VSi2 (space group Cmcm, orthorhombic) was studied in HSE06, where its density of states within about 0.2 eV of the Fermi level equals 0.290 states/eV per atom.

Within PBEsol, ZrTa2NbB4 (space group Pmm2, orthorhombic) is found to have a bulk modulus of 261 GPa.

Within MACE-MPA-0+D3(BJ) (machine-learned potential), Cs2FeF5 (space group P4/mmm, tetragonal) is found to have a shear modulus (Hill average) of 14.07 GPa, a Young's modulus (Hill average) of 34.85 GPa, a highest zone-centre vibration of the computed cell of 519.1 cm⁻¹, a Poisson's ratio (Hill average) of 0.238, a longitudinal speed of sound in a polycrystal of 3.337 km/s and a transverse speed of sound in a polycrystal of 1.956 km/s.

MgCdSeS (space group I41md, tetragonal) was studied in LDA, where its longitudinal speed of sound in a polycrystal equals 5.167 km/s, its transverse speed of sound in a polycrystal equals 2.912 km/s and its elastic Debye temperature equals 357.3 K.

Sn3SiGe4 (space group Amm2, orthorhombic) was studied in r2SCAN+rVV10+SOC, where its density of states within about 0.2 eV of the Fermi level equals 0.045 states/eV per atom.

Within r2SCAN, TiTaSi2 (space group Pmc21) is found to have a volume of 14.9 Å³/atom.

Within vdW-DF-C09, SrPbCl2I2 (space group P-1) is found to have a theoretical band gap of 2.98 eV.

β-W-type Nb3In was studied in PBEsol+DMFT, where its largest lasting moment of a d shell in the paramagnet equals 0.210 μB, its largest instantaneous moment of a d shell equals 1.754 μB and its mass enhancement of the quasiparticles equals 1.154.

Within PET-OMat-S (machine-learned potential), NbAgCu4 (space group F-43m, cubic) is found to have a volume of 13.6 Å³/atom.

Within r2SCAN, Na2AgAsS4 (space group I-4) is found to have a static dielectric constant of 15.9.

HgGa4P4Se (space group R3m, rhombohedral) (+1.5% biaxial strain in the (0001) plane) was studied in r2SCAN (remark: without LO-TO splitting), where its highest zone-center phonon frequency equals 373 cm-1.

CoCuAl2 (space group P4/mmm, tetragonal) (on the lattice of TiCuAl2) was studied in LAK, where its net magnetic moment equals 0.36 μB/atom.

Mg3Zn5S7Se (space group P3m1, trigonal) was studied in PBEsol (remark: without LO-TO splitting), where its highest zone-center phonon frequency equals 414 cm-1.

In4GaAs2Sb3 (space group R3m, rhombohedral) was studied in HSE06, where its formation energy equals -0.26 eV/atom.

Within PBEsol, KCu2BiCl6 (space group R-3) is found to have a bulk modulus of 16 GPa.

Pt2Ni2GeSi (space group P4mm, tetragonal) was studied in PET-OMat-S (machine-learned potential), where its formation energy equals -0.51 eV/atom.

Mg4Se3O5 (space group R3, rhombohedral) was studied in r2SCAN (remark: doubtful: the cell and its end members may not have kept one structure), where its energy of mixing from MgO2 and MgSe2 in the Pa-3 structure equals 123.4 meV/atom.

LaGe2TaO8 (space group I-4, tetragonal) was studied in PBEsol (remark: doubtful), where its lattice thermal conductivity along the c axis at 300 K equals 1.847 W/(m K).

Sr4Ag (space group Pm-3m, cubic) was studied in HSE06, where its shear modulus (Hill average) equals 8.77 GPa, its Young's modulus (Hill average) equals 22.09 GPa, its elastic constant C11 equals 33.09 GPa, its elastic constant C12 equals 6.40 GPa, its elastic constant C44 equals 6.58 GPa and its Poisson's ratio (Hill average) equals 0.259.

Hg5SSe4 (space group I-4m2, tetragonal) was studied in PET-MAD-S 1.6 (machine-learned potential), where its lowest optical phonon at the zone centre (negative if imaginary) equals 18.04 cm⁻¹.

CaRuO4 (space group I41/a, tetragonal) (+1% biaxial strain in the (001) plane) was studied in r2SCAN, where its volume equals 13.0 Å³/atom.

Within EAM (force field), Ni5Al3 (space group Cmmm, orthorhombic) (-1% biaxial strain in the (100) plane) is found to have a lowest optical phonon at the zone centre (negative if imaginary) of 120.2 cm⁻¹.

Within r2SCAN, Rb2H2S (space group C2/c, monoclinic) is found to have a density of 2.890 g/cm³, a mean distance to the nearest neighbour of 2.229 Å, a lattice constant a of 9.675 Å, a lattice constant b of 5.468 Å, a lattice constant c of 9.539 Å and a β of the conventional cell of 111.0 °.

Ru3PtNi2 (space group P3m1, trigonal) was studied in vdW-DF, where its density of states within about 0.2 eV of the Fermi level equals 1.420 states/eV per atom, its spin polarisation near the Fermi level equals -43.57 % and its largest spin moment on one atom equals 0.655 μB.